Computed values

Formula	Symmetry	Case	Functional	Remark	Result
monoclinic Au2GaSe3	Cc	-	PBEsol	-	density of states N(E) averaged over approximately E_F ± 0.4 eV 0.403 states/eV per atom
cubic Ru13Sn3	Pm-3m	-	PBEsol	-	density of states N(E) averaged over approximately E_F ± 0.4 eV 1.537 states/eV per atom; degree of spin polarisation around E_F -2.91 %; maximum local spin moment 1.359 μ_B
Mg4NiPtS8	C2/m	-0.8% uniaxial strain along [100]	HSE06	doubtful: the average over energy may be far from the value at the Fermi level itself, and can even change the other way	density of states N(E) averaged over approximately E_F ± 0.4 eV 0.155 states/eV per atom
monoclinic BaFeCoP2	C2	-	LDA	-	density of states N(E) averaged over approximately E_F ± 0.4 eV 0.592 states/eV per atom